{"compound": "the aqueous conversion of [Ru(C5H8NO4)(OH)(H2O)3]⁺ (octahedral, doublet, ligand bound by 1 amine N and 1 carboxyl O, protonated at carboxyl O) to [Ru(C5H7NO4)(H2O)3]⁺ (octahedral, doublet, ligand bound by 1 amine N and 2 carboxyl O)", "system": "balanced by liquid water; ligand, in any protonation state: L-glutamate", "method": "LC-ωPBE-D3(BJ)/SMD//B3LYP-D4 with no outer waters", "remark": "not checked against measurements", "standard Gibbs energy change at 25 °C [kJ/mol]": -11.3}
{"compound": "the aqueous conversion of [Zn(OH)2(H2O)3] (trigonal bipyramidal, singlet) to [Zn(OH)2(H2O)2] (tetrahedral, singlet)", "system": "balanced by liquid water", "method": "ωB97M-V/SMD//B3LYP-D4 with 12 explicit outer waters and a learned potential's vibrations", "remark": "not checked against measurements; unsure by about 10 kJ/mol", "standard Gibbs energy change at 25 °C [kJ/mol]": 8.0}
{"compound": "aqueous conversion of [Hf(C2H3O2)(OH)(H2O)4]²⁺ (pentagonal bipyramidal, singlet, ligand bound by 2 carboxyl O) to [Hf(C2H3O2)(OH)(H2O)5]²⁺ (pentagonal bipyramidal, singlet, ligand bound by 1 carboxyl O)", "system": "balanced by liquid water; ligand, in any protonation state: acetate", "method": "LC-ωPBE-D3(BJ)/SMD//B3LYP-D4 with no outer waters", "remark": "not checked against measurements", "standard Gibbs energy change at 25 °C [kJ/mol]": 18.4}
{"compound": "aqueous conversion of [CoF4(OH)(H2O)]²⁻ (octahedral, singlet) to [CoF4(OH)]²⁻ (trigonal bipyramidal, quintet)", "system": "balanced with H2O(l)", "method": "ωB97M-V/SMD//B3LYP-D4 with 12 explicit outer waters and a learned potential's vibrations", "remark": "not checked against measurements; unsure by about 10 kJ/mol", "standard Gibbs energy change at 25 °C [kJ/mol]": 1.0}
{"compound": "the aqueous conversion of [Ru(OH)5(H2O)]⁻ (octahedral, triplet) to [Ru(OH)5]⁻ (trigonal bipyramidal, singlet)", "system": "balanced by liquid water", "method": "PBE0-D3(BJ)/SMD//B3LYP-D4 with no outer waters", "remark": "not checked against measurements", "standard Gibbs energy change at 25 °C [kJ/mol]": 17.1}
{"compound": "aqueous conversion of [WO2(C6H5O)(OH)(H2O)2] (distorted octahedral, singlet, ligand bound by 1 phenolic O) to [WO2(C6H5O)(OH)(H2O)] (trigonal bipyramidal, singlet, ligand bound by 1 phenolic O)", "system": "balanced by liquid water; ligand, in any protonation state: phenolate", "method": "ωB97M-V/SMD//B3LYP-D4 with no outer waters", "remark": "not checked against measurements", "standard Gibbs energy change at 25 °C [kJ/mol]": 4.1}
{"compound": "aqueous conversion of C4H7NO4 (singlet, closed by a hydrogen bond from an acidic OH to another of its oxygens, protonated at amine N and carboxyl O) to C4H7NO4 (singlet, protonated at amine N and carboxyl O)", "system": "ligand, in any protonation state: L-aspartate", "method": "ωB97M-V/SMD//B3LYP-D4 with 12 explicit outer waters and a learned potential's vibrations", "remark": "not checked against measurements; unsure by about 10 kJ/mol", "standard Gibbs energy change at 25 °C [kJ/mol]": 0.0}
{"compound": "aqueous conversion of [Sr(H2PO4)(H2O)7]⁺ (square antiprismatic, singlet, ligand bound by 1 phosphoryl O, protonated at phosphoryl O ×2) to [Sr(H2PO4)(H2O)8]⁺ (tricapped trigonal prismatic, singlet, ligand bound by 1 phosphoryl OH, protonated at coordinated phosphoryl O and phosphoryl O)", "system": "balanced by liquid water; ligand, in any protonation state: phosphate", "method": "r2SCAN-D4/SMD//B3LYP-D4 with no outer waters", "remark": "not checked against measurements", "standard Gibbs energy change at 25 °C [kJ/mol]": 20.6}
{"compound": "aqueous conversion of [Pb(HO2)(OH)(H2O)2] (distorted seesaw, singlet, ligand bound by 1 O, protonated at O) to [Pb(H2O2)(OH)2] (trigonal pyramidal, singlet, ligand bound by 1 OH, protonated at O and coordinated O)", "system": "balanced by liquid water; ligand, in any protonation state: peroxide", "method": "ωB97M-V/SMD//B3LYP-D4 with no outer waters", "remark": "not checked against measurements", "standard Gibbs energy change at 25 °C [kJ/mol]": 0.9}
{"compound": "the aqueous conversion of [Hg(C5H7O2)(H2O)]⁺ (linear, singlet, ligand bound by 1 C) to [Hg(C5H7O2)(H2O)2]⁺ (T-shaped, singlet, ligand bound by 1 C)", "system": "balanced by liquid water; ligand, in any protonation state: acetylacetonate", "method": "PBE0-D3(BJ)/SMD//B3LYP-D4 with no outer waters", "remark": "not checked against measurements", "standard Gibbs energy change at 25 °C [kJ/mol]": 5.2}
{"compound": "aqueous conversion of [Zr(NH2O)(OH)3(H2O)2] (distorted pentagonal bipyramidal, singlet, ligand bound by 1 O on N and 1 amine N) to [Zr(NH2O)(OH)3(H2O)] (trigonal prismatic, singlet, ligand bound by 1 O on N and 1 amine N)", "system": "balanced by liquid water; ligand, in any protonation state: hydroxylamine", "method": "ωB97M-V/SMD//B3LYP-D4 with no outer waters", "remark": "not checked against measurements", "standard Gibbs energy change at 25 °C [kJ/mol]": -3.5}
{"compound": "aqueous conversion of [In(C3H2O4)(OH)(H2O)3] (octahedral, singlet, ligand bound by 2 carboxyl O) to [In(C3H2O4)(OH)(H2O)4] (pentagonal bipyramidal, singlet, ligand bound by 2 carboxyl O)", "system": "balanced by liquid water; ligand, in any protonation state: malonate", "method": "ωB97M-V/SMD//B3LYP-D4 with 12 explicit outer waters and a learned potential's vibrations", "remark": "not checked against measurements; unsure by about 10 kJ/mol", "standard Gibbs energy change at 25 °C [kJ/mol]": 10.0}
{"compound": "aqueous conversion of [Sb(H2SiO4)(OH)2(H2O)]⁻ (seesaw, singlet, ligand bound by 1 O, protonated at O ×2) to [Sb(H3SiO4)(OH)3]⁻ (seesaw, singlet, ligand bound by 1 O, protonated at O ×3)", "system": "balanced by liquid water; ligand, in any protonation state: silicate", "method": "ωB97M-V/SMD//B3LYP-D4 with 12 explicit outer waters and a learned potential's vibrations", "remark": "not checked against measurements; unsure by about 10 kJ/mol", "standard Gibbs energy change at 25 °C [kJ/mol]": 3.0}
{"compound": "the aqueous conversion of [FeCl(H2O)5]⁺ (octahedral, quintet) to [FeCl(H2O)4]⁺ (trigonal bipyramidal, quintet)", "system": "balanced by liquid water", "method": "r2SCAN-D4/SMD//B3LYP-D4 with no outer waters", "remark": "not checked against measurements", "standard Gibbs energy change at 25 °C [kJ/mol]": 9.2}
{"compound": "the aqueous conversion of [Fe(CH3S)(H2O)5]²⁺ (octahedral, sextet, ligand bound by 1 thiol S) to [Fe(CH3S)(H2O)6]²⁺ (pentagonal bipyramidal, sextet, ligand bound by 1 thiol S)", "system": "balanced by liquid water; ligand, in any protonation state: methanethiolate", "method": "LC-ωPBE-D3(BJ)/SMD//B3LYP-D4 with no outer waters", "remark": "not checked against measurements; a ligand is largely a radical, so the oxidation state is only formal", "standard Gibbs energy change at 25 °C [kJ/mol]": 45.5}
{"compound": "the aqueous conversion of [Ta(O2)(OH)3(H2O)2] (distorted pentagonal bipyramidal, singlet, ligand bound by 2 O) to [Ta(O2)(OH)3(H2O)] (octahedral, singlet, ligand bound by 2 O)", "system": "balanced by liquid water; ligand, in any protonation state: peroxide", "method": "LC-ωPBE-D3(BJ)/SMD//B3LYP-D4 with no outer waters", "remark": "not checked against measurements", "standard Gibbs energy change at 25 °C [kJ/mol]": 7.7}